{"formula": "InGaZnO₄", "sg": "P2/m, No. 10", "case": "pair made of zinc on the gallium site and zinc on the gallium site, Ga and Zn ordered in rows, charge -1, spin 1/2, about Cs symmetry, nucleus: Ga with 5 O at 1.88 to 2.03 Å, 4.0 Å from the atom with the most spin, mean of 2 alike", "xc": "r2SCAN on HSE06 geometries", "remark": "the isotropic part lacks core polarization; in a test radical the isotropic part was over 25% off the all-electron value", "isotropic ⁶⁹Ga hyperfine coupling a [MHz]": -8.62, "axial ⁶⁹Ga hyperfine coupling b (A∥ = a + 2b) [MHz]": 0.55}
{"formula": "HfBr₄ on amorphous SiO₂ with fluorine at 4.1 per nm²", "case": "coverage 0.69 per nm², intact", "xc": "ωB97M-V//r2SCAN+rVV10", "remark": "not checked against measurements; one small patch, and a learned potential made the glass; the surface is metastable, as it has a lower form", "adsorption energy (negative if bound) [eV]": -0.64}